DFT results

| Compound | Symmetry | Case | Method | Result |
|---|---|---|---|---|
| Mo2Ni | I4/mcm | (101) surface, 7.4 Å film | DFT (r2SCAN) | mean distance to the nearest neighbour 2.427 Å; distance between the film's outermost nuclei 5.760 Å; shortest distance between two atoms 2.410 Å |
| Sc2RuPd intermetallic | P4/mmm, no. 123 | (110) surface, 9.1 Å film | DFT (r2SCAN) | mean distance to the nearest neighbour 2.706 Å; distance between the film's outermost nuclei 6.922 Å; shortest distance between two atoms 2.618 Å |
| Pb3Sn2SSe4(100) | I4/mmm, no. 139 | 8.5 Å film | DFT (r2SCAN) | mean distance to the nearest neighbour 2.796 Å; distance between the film's outermost nuclei 7.480 Å; shortest distance between two atoms 2.737 Å |
| BaMnCoP2 (barium manganese cobalt phosphide) | - | thin (100)-oriented layer, about 8 Å thick, with Cu for the outermost Mn | DFT (PBEsol) | mean distance to the nearest neighbour 2.357 Å; height between the outermost atoms 6.202 Å; distance from a replaced site to the nearest atom of the rest of the film 2.163 Å |
| BaHfP2 (barium hafnium phosphide) | R-3m, no. 166 | (11-20) surface, 5.8 Å film | DFT (r2SCAN) | mean distance to the nearest neighbour 2.705 Å; distance between the film's outermost nuclei 4.698 Å; shortest distance between two atoms 2.497 Å |
| MgTiN2 (magnesium titanium nitride) | R-3m, no. 166 | (11-20) surface, 13.5 Å film | hybrid DFT (HSE06) | mean distance to the nearest neighbour 2.016 Å; distance between the film's outermost nuclei 11.98 Å; shortest distance between two atoms 1.896 Å |
| HfCoAl2 intermetallic | - | thin (001)-oriented layer, about 13 Å thick (on the ordered crystal's own axes), with In for the outermost Al | DFT (PBEsol) | mean distance to the nearest neighbour 2.496 Å; height between the outermost atoms 12.89 Å; distance from a replaced site to the nearest atom of the rest of the film 2.622 Å |
| HfZrCS(11-20) | R3m, no. 160 | 8.4 Å film | DFT (r2SCAN) | mean distance to the nearest neighbour 2.282 Å; distance between the film's outermost nuclei 7.284 Å; shortest distance between two atoms 2.137 Å |